Computed values

Crystal & Space group & Theory & Remark & Magnetization M [μ_B/atom] \\
\hline
Sc5MgSi & Cmcm & r²SCAN & the magnetic order is undecided & 0.3 \\
orthorhombic Cu2AuSn & Pmmn & GGA-PBEsol & - & 0.0 \\
tetragonal SrCaCo4P4 & P4/mmm & r²SCAN & the magnetic order is undecided & 0.3 \\
6R-calcium digermanide & R-3m & r²SCAN & - & 0.0 \\
orthorhombic VPdSi & Pnma & r²SCAN & - & 0.0 \\
CoNi2 & P-3m1 & r²SCAN & - & 1.1 \\
rhombohedral HoCdMnScO6 & R3 & r²SCAN+U & 4f moments left out & 0.0 \\
orthorhombic Ca3GeS5 & Pnma & r²SCAN & - & 0.0 \\
rhombohedral Mg3B18C2 & R-3m & r²SCAN & - & 0.0 \\
hexagonal MnSc2In2Al3O12 & P-6m2 & r²SCAN & - & 0.0 \\
TiRu2O7 & P21212 & r²SCAN+rVV10 & - & 0.0 \\
rhombohedral Zr2WB4N & R-3m & r²SCAN & - & 0.0 \\
cubic Mn2Ni2SbAs & F-43m & r²SCAN & - & 1.3 \\
tetragonal CrNb2O3 & P4/mmm & r²SCAN & - & 0.0 \\
rhombohedral Mn2GeWO6 & R3 & r²SCAN+U & - & 0.0 \\
tetragonal CaAu3BiF2 & P4mm & r²SCAN & - & 0.0 \\